Calculated properties

Formula & Symmetry & System & Method & Remark & Result \\
\hline
Co-Fe compound CoFe & P-6m2 & (11-20) slab, thickness t = 4.8 Å & GGA-PBE & doubtful & largest spin moment on one atom 2.820 μB \\
AgP2 & P21/c & (001) surface, 14.2 Å film & HSE06@PBE & doubtful: the step to a band edge, which was taken from another method's bands, may not hold here & electron affinity 4.97 eV \\